DFT results

Task: estimate the DFT-HSE06 result for a substitutionally disordered alloy of GeSe₁.₅S₀.₅ (I4̄2d, #122).
Answer: calculated Eg (with SOC) 2.51 eV, calculated direct band gap 2.88 eV and calculated band-gap bowing 0.66 eV

When undoped CuIn0.25Ga0.75Se2 (alloy, chalcopyrite, I-42d) is measured, the band gap is 1.46 eV.
Q: What does DFT-HSE06 give for a random alloy of CuIn0.25Ga0.75Se2 (I-42d)?
A: The calculated Eg (with SOC) is 1.15 eV and the calculated band-gap bowing is 0.13 eV.

Task: estimate the r2SCAN+rVV10 result for Pt3AlO8 (R-3m).
Answer: calculated Eg (with SOC) 0.00 eV

Task: estimate the DFT-HSE06 result for a substitutionally disordered alloy of Mg₂Ge₀.₉₇₁C₀.₀₂₉ (Fm3̄m, #225).
Answer: calculated Eg (with SOC) 0.46 eV, smallest vertical energy gap at the Brillouin-zone points calculated 1.70 eV and calculated band-gap bowing 0.69 eV

Task: estimate the DFT-HSE06 result for a random alloy of ZnS0.923O0.077 (F-43m).
Answer: calculated Eg (with SOC) 2.90 eV and calculated band-gap bowing 5.38 eV

Task: estimate the DFT-HSE06 result for a substitutionally disordered alloy of Sc₀.₂₅Y₀.₇₅VO₄ (I4₁/amd, #141).
Answer: calculated Eg (with SOC) 4.38 eV and calculated band-gap bowing 0.17 eV

Task: estimate the DFT-HSE06 result for a substitutionally disordered alloy of Sr₀.₂₅Ba₀.₇₅WO₄ (I4₁/a, #88).
Answer: calculated Eg (with SOC) 6.24 eV, calculated direct band gap 6.31 eV and calculated band-gap bowing 0.07 eV

Task: estimate the DFT-HSE06 result for a substitutionally disordered alloy of Ti₀.₂₃₃Zr₀.₇₆₇S₃ (P2₁/m, #11).
Answer: calculated Eg (with SOC) 1.75 eV, calculated direct band gap 1.79 eV and calculated band-gap bowing 0.24 eV

Task: estimate the DFT-HSE06 result for a substitutionally disordered alloy of Cu₂CdSn₀.₂₅Ge₀.₇₅Se₄ (I4̄2m, #121).
Answer: calculated Eg (with SOC) 0.77 eV and calculated band-gap bowing 0.06 eV

Q: What does DFT-HSE06 give for a substitutionally disordered alloy of ZnS₀.₉₃₃O₀.₀₆₇ (P6₃mc, #186)?
A: The calculated Eg (with SOC) is 2.97 eV and the calculated band-gap bowing is 6.24 eV.

Q: What does DFT-HSE06 give for a substitutionally disordered alloy of Cu₂MgSiSe₂S₂ (Pmn2₁, #31)?
A: The calculated Eg (with SOC) is 2.54 eV and the calculated band-gap bowing is 0.14 eV.

Q: What does DFT-HSE06 give for a substitutionally disordered alloy of AgGaS₁.₅Se₀.₅ (I4̄2d, #122)?
A: The calculated Eg (with SOC) is 2.00 eV and the calculated band-gap bowing is 0.11 eV.

Task: estimate the DFT-HSE06 result for a substitutionally disordered alloy of As₂Te₂.₂₂₂Se₀.₇₇₈ (C2/m, #12).
Answer: calculated Eg (with SOC) 0.75 eV, calculated direct band gap 0.93 eV and calculated band-gap bowing 0.26 eV

Task: estimate the DFT-HSE06 result for a substitutionally disordered alloy of Hg₀.₄₈₆Mg₀.₅₁₄Te (F4̄3m, #216).
Answer: calculated Eg (with SOC) 1.22 eV and calculated band-gap bowing 0.81 eV

Task: estimate the DFT-HSE06 result for a substitutionally disordered alloy of Cu₀.₂₅Ag₀.₇₅InTe₂ (I4̄2d, #122).
Answer: calculated Eg (with SOC) 0.80 eV and calculated band-gap bowing 0.07 eV

Q: What does DFT-HSE06 give for a substitutionally disordered alloy of ZnSn₀.₅Ge₀.₅As₂ (I4̄2d, #122)?
A: The calculated Eg (with SOC) is 0.79 eV and the calculated band-gap bowing is 0.23 eV.

Task: estimate the DFT-HSE06 result for a random alloy of CdTe0.629S0.371 (F-43m).
Answer: calculated Eg (with SOC) 1.33 eV, calculated band-gap bowing 1.15 eV and band gap bowing with SOC 1.25 eV

Q: What does DFT-HSE06 give for a substitutionally disordered alloy of V₀.₇₅Nb₁.₂₅O₅ (C2/c, #15)?
A: The calculated Eg (with SOC) is 3.19 eV, the calculated direct band gap is 3.45 eV and the calculated band-gap bowing is 1.49 eV.

Task: estimate the DFT-HSE06 result for a random alloy of Pb0.491Mg0.509S (Fm-3m).
Answer: calculated Eg (with SOC) 1.65 eV

Q: What does DFT-HSE06 give for a substitutionally disordered alloy of Cu₂CdSi₀.₃₇₅Ge₀.₆₂₅S₄ (Pmn2₁, #31)?
A: The calculated Eg (with SOC) is 1.88 eV and the calculated band-gap bowing is 0.14 eV.

Q: What does DFT-HSE06 give for a random alloy of BaMo0.35W0.65O4 (I41/a)?
A: The calculated Eg (with SOC) is 5.70 eV.

Q: What does DFT-HSE06 give for a substitutionally disordered alloy of ZrSe₂.₂₅S₀.₇₅ (P2₁/m, #11)?
A: The calculated Eg (with SOC) is 1.27 eV, the calculated direct band gap is 1.52 eV and the calculated band-gap bowing is 0.40 eV.

Task: estimate the DFT-HSE06 result for a substitutionally disordered alloy of La₀.₂₅Bi₀.₇₅VO₄ (I4₁/amd, #141).
Answer: calculated Eg (with SOC) 3.87 eV, calculated band-gap bowing 0.66 eV and band gap bowing with SOC 0.91 eV

Q: What does DFT-HSE06 give for a substitutionally disordered alloy of Al₁.₂₅As₀.₇₅O₃ (R3̄c, #167) (remark: The cell didn't keep the structure that is given, since its atoms moved up to 2.1 Å from their sites, so its values are those of a distorted form; The semilocal gap was 0.09 eV narrower at other k-points than at the end members' valleys, so the gap is too wide by about that)?
A: The calculated Eg (with SOC) is 4.30 eV.

Task: estimate the r2SCAN+rVV10 result for Bi₂Hf (Fmmm, #69).
Answer: calculated Eg (with SOC) 0.00 eV

Q: What does DFT-HSE06 give for a substitutionally disordered alloy of Cu₀.₂₅Ag₀.₇₅GaTe₂ (I4̄2d, #122)?
A: The calculated Eg (with SOC) is 1.06 eV and the calculated band-gap bowing is 0.21 eV.

Q: What does DFT-HSE06 give for a substitutionally disordered alloy of Sr₁.₂₅Ca₀.₇₅SiO₄ (P2₁/c, #14)?
A: The calculated Eg (with SOC) is 6.35 eV and the calculated band-gap bowing is 0.52 eV.

Q: What does DFT-HSE06 give for a substitutionally disordered alloy of B₀.₇₅Ga₀.₂₅N (P6₃/mmc, #194) (remark: The cell didn't keep the structure that is given, since its atoms moved up to 1.3 Å from their sites, so its values are those of a distorted form)?
A: The calculated Eg (with SOC) is 4.23 eV.

Q: What does DFT-HSE06 give for a substitutionally disordered alloy of Sc₁.₉₃₈Al₀.₀₆₂Te₃ (Fddd, #70)?
A: The calculated Eg (with SOC) is 0.32 eV, the calculated band-gap bowing is -0.89 eV and the band gap bowing with SOC is -0.65 eV.

Q: What does r2SCAN+rVV10 give for NiSe₂I (C2/m, #12)?
A: The calculated Eg (with SOC) is 0.00 eV.

Task: estimate the DFT-HSE06 result for a substitutionally disordered alloy of Sn₀.₇₃₈Ge₀.₂₆₂O₂ (P4₂/mnm, #136).
Answer: calculated Eg (with SOC) 2.88 eV and calculated band-gap bowing 1.06 eV

Q: What does DFT-HSE06 give for a substitutionally disordered alloy of MgTe₀.₁₀₄Se₀.₈₉₆ (P6₃mc, #186)?
A: The calculated Eg (with SOC) is 3.18 eV.